Calculated properties

Zr₂Ir (101) surface (I4/mcm, tetragonal), thickness t = 6.4 Å | r²SCAN | mean distance to the nearest neighbour 2.665 Å | distance between the film's outermost nuclei 4.787 Å | shortest distance between two atoms 2.625 Å
ordered Ga₀.₈Al₀.₂P (112̄0) surface (R3m, rhombohedral), thickness t = 3.9 Å | PBEsol | mean distance to the nearest neighbour 2.285 Å | distance between the film's outermost nuclei 2.364 Å | shortest distance between two atoms 2.281 Å
HfMoP₂ (010) surface (Imm2, orthorhombic), thickness t = 6.8 Å | PBE | mean distance to the nearest neighbour 2.506 Å | distance between the film's outermost nuclei 5.604 Å | shortest distance between two atoms 2.394 Å
YScInN₃ (010) surface (Imm2, orthorhombic), thickness t = 7.1 Å | r²SCAN | mean distance to the nearest neighbour 2.293 Å | distance between the film's outermost nuclei 4.707 Å | shortest distance between two atoms 2.239 Å